DFT results

r2SCAN meta-GGA run on orthorhombic MnNiGe (Pnma) finished: ΔH_f = -0.32 eV per atom
HSE06 hybrid DFT run on AuAsO3 (Pnna) finished: computed bandgap = 1.70 eV
r2SCAN meta-GGA run on YAg3PdO4 (C2/c) finished: ΔH_f = -1.17 eV per atom
r2SCAN meta-GGA run on Mo4NH2(101) surface (Pbam) finished: work function φ = 4.27 eV
r2SCAN+DMFT at 600 K with a fixed double counting, paramagnetic run on Nb3Mn2C (P4_132), double counting: fixed, bands: r2scan, kelvin: 600 finished: DMFT bandgap E_g in the PM phase = 0.0 eV, DMFT persistent local moment = 2.15 Bohr magnetons, equal-time local moment from DMFT = 2.89 Bohr magnetons
r2SCAN+U run on Er8Mn7O24 (P-1) (remark: 4f moments left out) finished: magnetic moment = 0.64 Bohr magnetons per atom
r2SCAN meta-GGA run on Ti2CuSn (Cmmm) finished: ΔH_f = -0.17 eV per atom
r2SCAN meta-GGA run on MnOs2O6 (C2/m) finished: volumetric mass density = 9.85 g cm⁻³, E_compound − E_competing phases = 36 meV/atom, atomisation energy per atom = 5.42 eV per atom, D(E_F) = 0.22 per eV per atom
r2SCAN+U run on MnAl2O4 (Pnma) finished: computed minimum direct band gap = 3.12 eV
r2SCAN+U run on VO2 (I4_1/amd) finished: volumetric mass density = 4.19 g cm⁻³; vs observed: VO2 (P21/c): density 4.65 g/cm³ (specific gravity)
r2SCAN+rVV10 run on In2SiTe5 (C2) finished: ΔH_f = -0.26 eV per atom
r2SCAN meta-GGA run on NaFe4Sb12 (P2/m) finished: ΔH_f = 0.15 eV per atom
r2SCAN meta-GGA run on L12 Ni3Ge (Pm-3m) finished: volumetric mass density = 9.37 g cm⁻³, E_compound − E_competing phases = -37 meV/atom, atomisation energy per atom = 4.70 eV per atom, D(E_F) = 0.53 per eV per atom
r2SCAN meta-GGA run on CsAgI2 (Cmc21) finished: V/N = 42.2 Å^3/atom
r2SCAN meta-GGA run on Cr5B4 (Immm) finished: volumetric mass density = 6.40 g cm⁻³, E_compound − E_competing phases = 48 meV/atom, atomisation energy per atom = 5.02 eV per atom, D(E_F) = 0.55 per eV per atom
HSE06 hybrid DFT run on NaTmGe (Pnma) (remark: 4f levels left out) finished: computed minimum direct band gap = 1.35 eV, computed SOC-corrected band gap = 1.18 eV
r2SCAN meta-GGA run on BaY2SnSe6 (C2/m) finished: magnetic moment = 0.00 Bohr magnetons per atom
PET-MAD, anharmonic (SCPH), static frequency at 300 K, on a structure that the potential relaxed and DFT didn't run on YB3O6 (P-1), temperature: 300 finished: lowest static optical phonon frequency at Γ (SCPH, ML potential, 300 K) = 60 cm-1
HSE06 hybrid DFT run on CuFe3O6 (Ia-3) finished: computed bandgap = 1.62 eV
r2SCAN+rVV10 run on Si4ON5H (Cm) finished: magnetic moment = 0.00 Bohr magnetons per atom
r2SCAN meta-GGA run on Heusler Cu2HfAl (Fm-3m) finished: volumetric mass density = 9.45 g cm⁻³, E_compound − E_competing phases = 14 meV/atom, atomisation energy per atom = 4.79 eV per atom, D(E_F) = 0.28 per eV per atom
r2SCAN meta-GGA run on Ti3W2B4C3(10-10) surface (P-6m2) finished: surface energy = 3.47 J m⁻²
r2SCAN+rVV10 run on CaBiO(PO4) (P-1) finished: magnetic moment = 0.00 Bohr magnetons per atom
r2SCAN+DMFT at 600 K with a fixed double counting, paramagnetic run on Fe4Pt (R-3m), double counting: fixed, bands: r2scan, kelvin: 600 finished: DMFT bandgap E_g in the PM phase = 0.0 eV, max. long-lived local moment m_z (DMFT, PM phase) = 2.28 Bohr magnetons, largest equal-time local moment along one axis in DMFT = 2.61 Bohr magnetons